Computed values

Formula, Case, Theory, Remark, Result
gaseous SeCl(OtBu), name: (tert-butoxo)chloroselenium, B2GP-PLYP-D3(BJ)//ωB97X-D3(BJ), not checked against measurements, vertical ionization potential 8.59 eV; EA_ad 1.69 eV; anion vertical electron detachment energy (VEDE) 3.36 eV
gaseous Cr(C6H6)(CO)3, name: (benzene)tricarbonylchromium, PBE0-D3(BJ)//ωB97X-D3(BJ), not checked against measurements; the double hybrid and the other functionals disagree; an electronic state is unsure, vertical ionization potential 7.30 eV
gaseous TiH(vinyl)3, name: hydridotrivinyltitanium, CCSD(T)//ωB97X-D3(BJ), not checked against measurements, vertical ionization potential 9.21 eV; AIE (cation rearranges) 5.90 eV; adiabatic electron affinity (anion optimises to a rearranged structure) 0.95 eV; vertical detachment energy of the rearranged anion 1.59 eV
gaseous YEt2(NH2), name: amidodiethylyttrium, ωB97M-V//ωB97X-D3(BJ), not checked against measurements, vertical ionization potential 7.85 eV; AIE (cation rearranges) 7.03 eV; adiabatic electron affinity (anion optimises to a rearranged structure) 0.28 eV; vertical detachment energy of the rearranged anion 0.65 eV
gaseous ScCl2(OtBu), name: (tert-butoxo)dichloroscandium, PBE0-D3(BJ)//ωB97X-D3(BJ), not checked against measurements, vertical ionization potential 10.00 eV; adiabatic ionization energy (AIE) 9.39 eV; vertical electron affinity EA_v 1.01 eV; EA_ad 1.23 eV; anion vertical electron detachment energy (VEDE) 1.50 eV
gaseous NbCl5(SMe2), name: pentachloro(dimethyl sulfide)niobium, B2GP-PLYP-D3(BJ)//ωB97X-D3(BJ), not checked against measurements, vertical ionization potential 9.85 eV; vertical electron affinity EA_v 2.39 eV; EA_ad 2.80 eV; anion vertical electron detachment energy (VEDE) 3.00 eV
gaseous Ga(NH2)(NHtBu)2, name: amidobis(tert-butylamido)gallium, r2SCAN-D4//ωB97X-D3(BJ), this method's mean absolute error is over its lab check's limit, vertical ionization potential 7.37 eV
gaseous Mg(NCO)2, name: bis(isocyanato)magnesium, B2GP-PLYP-D3(BJ)//ωB97X-D3(BJ), "not checked against measurements; this method's vertical and adiabatic electronic energies are in an impossible order, so at least one is poor", vertical ionization potential 10.59 eV; adiabatic ionization energy (AIE) 10.70 eV